1. monoclinic IrNa2Cs2O4 [C2/m, No. 12]: r2SCAN Ir–O nearest-neighbor distance 1.91 Å, Na–O nearest-neighbor distance 2.34 Å, Cs–O nearest-neighbor distance 2.92 Å
2. AgInTeS [Cc]: r2SCAN+rVV10 In–S nearest-neighbor distance 2.50 Å, Ag–S nearest-neighbor distance 2.52 Å, In–Te nearest-neighbor distance 2.78 Å
3. tetragonal ZnBaPF [P4/nmm, No. 129]: r2SCAN Zn–P nearest-neighbor distance 2.50 Å, Ba–F nearest-neighbor distance 2.62 Å
4. monoclinic Bi5LaO9 [Cm, No. 8]: r2SCAN+rVV10 Bi–O nearest-neighbor distance 2.05 Å, La–O nearest-neighbor distance 2.47 Å
5. Li6Nb2O7 [P-1]: r2SCAN Nb–O nearest-neighbor distance 1.91 Å, Li–O nearest-neighbor distance 1.92 Å
6. rhombohedral IrCaF6 [R-3, No. 148]: r2SCAN Ir–F nearest-neighbor distance 1.94 Å, Ca–F nearest-neighbor distance 2.26 Å
7. pyrite-type cobalt diselenide: r2SCAN shortest Se–Se distance 2.43 Å, Co–Se nearest-neighbor distance 2.45 Å
8. orthorhombic GaSrH5 [Pnma, No. 62]: r2SCAN Ga–H nearest-neighbor distance 1.58 Å, Sr–H nearest-neighbor distance 2.39 Å